Q: What does r2SCAN give for the (0001) surface of Gd6WO12 (R-3)?
A: The ionization energy is 5.83 eV.

Q: What does r2SCAN give for YbYHf2Si8C3N11 (No. 1) (temperature: 300)?
A: The lattice thermal conductivity in its best direction at 300 K by the Boltzmann equation in r2SCAN is 2.60 W/(m K), the mean lattice thermal conductivity with one isotope of each element at 300 K by the Boltzmann equation in r2SCAN is 2.42 W/(m K), the share of the heat-carrying phonons' scattering that is by four-phonon collisions at 300 K by the Boltzmann equation in r2SCAN is 7.3 %, the free path beyond which half of the heat is carried at 300 K by the Boltzmann equation in r2SCAN is 3.3 nm, the lattice thermal conductivity along a at 300 K by the Boltzmann equation in r2SCAN is 2.58 W/(m K) and the lattice thermal conductivity along b at 300 K by the Boltzmann equation in r2SCAN is 2.55 W/(m K).

Q: What does Boltzmann equation in r2SCAN give for zinc germanium nitride (No. 115) (temperature: 300)?
A: The mean lattice thermal conductivity in r2SCAN at 300 K is 73.3 W/(m K), the lattice thermal conductivity in its worst direction at 300 K by the Boltzmann equation in r2SCAN is 63.50 W/(m K), the ratio of the best direction's lattice thermal conductivity to the worst's at 300 K by the Boltzmann equation in r2SCAN is 1.23, the mean width of the phonons, as a share of their frequency, at 300 K by the Boltzmann equation in r2SCAN is 0.42 % and the share of the lattice thermal conductivity that is tunnelling between modes at 300 K by the Boltzmann equation in r2SCAN is 0.34 %.

Q: What does r2SCAN give for scandium zirconium nitride (Sc21Zr6N26) (No. 166)?
A: The shear modulus is 167 GPa and the Young's modulus is 399 GPa.

Q: What does r2SCAN give for dimolybdenum phosphide (No. 189)?
A: The net magnetic moment is 0.00 μB/atom.

Task: estimate the r2SCAN+rVV10 result for ordered Cs2Si2Te1.5Se3.5 (No. 9).
Answer: lattice thermal conductivity along a at 300 K by the Boltzmann equation in r2SCAN 0.26 W/(m K), lattice thermal conductivity along b at 300 K by the Boltzmann equation in r2SCAN 0.23 W/(m K), lattice thermal conductivity along c at 300 K by the Boltzmann equation in r2SCAN 0.26 W/(m K), free path beyond which half of the heat is carried at 300 K by the Boltzmann equation in r2SCAN 11.5 nm, mean lattice thermal conductivity with one isotope of each element at 300 K by the Boltzmann equation in r2SCAN 0.24 W/(m K) and share of the heat-carrying phonons' scattering that is by four-phonon collisions at 300 K by the Boltzmann equation in r2SCAN 16.3 %

Q: What does r2SCAN give for KCd4ScTe6 (P-3m1)?
A: The density is 5.20 g/cm³, the energy above competing phases is 28 meV/atom and the cohesive energy is 2.74 eV/atom.

Task: estimate the r2SCAN+rVV10 result for BaAl2Sb2O7 (R32).
Answer: change of the mean refractive index with pressure 10.02 10⁻³ per GPa, largest stress-optic coefficient 11.8 per TPa, largest acousto-optic figure of merit for longitudinal sound 6.61 10⁻¹⁵ s³/kg and largest Brillouin figure n⁷p²/ρv 218.9 10⁻⁹ m² s/kg